r²SCAN+rVV10 predicts that trigonal Si$_{3}$N$_{4}$(10$\bar{1}$0) grown on cubic ZnS(110) has a work of separation per unit area of 1.74 J/m^2, a shortest interatomic distance across the interface of 1.98 angstrom and an interfacial dipole of -0.938 eV.

r²SCAN+rVV10 gives cubic Na$_{2}$S(110) grown on tetragonal CdZnTe$_{2}$(100) [zincblende (110)] a work of separation per unit area of 0.860 J/m^2, a shortest interatomic distance across the interface of 2.59 angstrom and an interfacial dipole of -1.78 eV.

r²SCAN+rVV10 gives cubic SrS(100) grown on chalcopyrite CuInTe$_{2}$(110) a work of separation per unit area of 0.452 J/m^2, a shortest interatomic distance across the interface of 2.27 angstrom and an interfacial dipole of -1.34 eV.

r²SCAN+rVV10 gives Fm-3m Ag(111) on Pm-3m ScAl3(111) a work of separation per unit area of 2.44 J/m^2, a shortest interatomic distance across the interface of 2.74 angstrom and a contact potential difference V$_{CPD}$ of 0.108 eV.

r²SCAN+rVV10 gives orthorhombic perovskite CaMnO$_{3}$(010) grown on orthorhombic ZnGeN$_{2}$(010) a work of separation per unit area of 2.93 J/m^2, a shortest interatomic distance across the interface of 1.86 angstrom and an interfacial dipole of 0.850 eV.

r²SCAN+rVV10 predicts that Fm-3m NaCl(100) on R-3m NaLuS2(10-14) has a work of separation per unit area of 0.772 J/m^2, a shortest interatomic distance across the interface of 2.74 angstrom and an interfacial dipole of -0.931 eV.

r²SCAN+rVV10 predicts that Fm-3m Pt(111) on Pnma PtGe(011), fit 2 has a work of separation per unit area of 2.94 J/m^2, a shortest interatomic distance across the interface of 2.30 angstrom and a contact potential difference V$_{CPD}$ of 0.944 eV.

r²SCAN+rVV10 predicts that I-42d AgAlTe2(110) on F-43m AlSb(110) has a work of separation per unit area of 1.11 J/m^2, a shortest interatomic distance across the interface of 2.64 angstrom and an interfacial dipole of -0.0557 eV.

r²SCAN+rVV10 gives orthorhombic SnS(100) grown on orthorhombic CsPbBr$_{3}$(010) a work of separation per unit area of 0.362 J/m^2, a shortest interatomic distance across the interface of 3.46 angstrom and an interfacial dipole of -0.942 eV.

r²SCAN+rVV10 gives orthorhombic Cu$_{3}$Sn(100) grown on cubic Li$_{2}$Te(111) (remark: this method failed a lab check: work of separation) a work of separation per unit area of 0.445 J/m^2.

r²SCAN+rVV10 predicts that cubic NaCl(100) grown on cubic BaTe(100) has a work of separation per unit area of 0.273 J/m^2, a shortest interatomic distance across the interface of 3.21 angstrom and an interfacial dipole of -0.432 eV.

r²SCAN+rVV10 predicts that face-centered cubic Au(111) grown on orthorhombic PbO(100) (remark: this method failed a lab check: work of separation) has a work of separation per unit area of 0.748 J/m^2.

r²SCAN+rVV10 gives hexagonal InN(0001)A grown on rhombohedral Bi$_{2}$Se$_{3}$(0001) a work of separation per unit area of 0.960 J/m^2, a shortest interatomic distance across the interface of 1.84 angstrom and an interfacial dipole of -0.613 eV.

r²SCAN+rVV10 gives cubic CdSe(100) grown on SnSe(010) (Cmcm) a work of separation per unit area of 0.469 J/m^2, a shortest interatomic distance across the interface of 2.86 angstrom and an interfacial dipole of 0.467 eV.

r²SCAN+rVV10 gives rhombohedral PdCoO$_{2}$(0001) grown on hexagonal MoN(11$\bar{2}$0) a work of separation per unit area of 4.51 J/m^2, a shortest interatomic distance across the interface of 2.03 angstrom and a contact potential difference V$_{CPD}$ of 0.328 eV.

r²SCAN+rVV10 gives α-W(110) grown on zircon-type HfSiO$_{4}$(101) (remark: this method failed a lab check: work of separation) a work of separation per unit area of 2.15 J/m^2.